Formula, Symmetry, System, Theory, Remark, Electron band mass [m_0]
ZrMoO5, I4mm, -, PBEsol, doubtful, 0.42
SrPbTi2O6, P4/mmm, -2% equibiaxial strain in (001), vdW-DF-cx, doubtful, 0.59
Ag3AsSe3, R3c, -, r2SCAN+D4, -, 0.40
In2Ga4P5As, Cm, "-3.6% uniaxial strain along [100], other dimensions held", PBEsol, doubtful, 0.28
ordered Sn0.5Si0.5O2, P-6m2, in the GeSiO4 lattice, PBEsol, -, 0.65
ordered WS0.25Se1.75, P3m1, +0.8% equibiaxial strain in (0001), GFN1-xTB (tight binding), doubtful, 0.65
Ga3Al3P5As, Pmm2, -, LAK, -, 0.36
ordered In0.8Ga0.2P, Imm2, [001] axis strained uniaxially by -2.4%, LAK, -, 0.13
In2GeSiO7, Cm, -, PBEsol, -, 0.29
trigonal selenium, P3_221, -, LDA, -, 0.08
ordered Mg0.5Cd0.5SnO3, R3, "+2% equibiaxial strain in (0001), other strain components zero", PBE, -, 0.20
sodium hexafluoroantimonate(V), Fm-3m, -, PBE, -, 0.90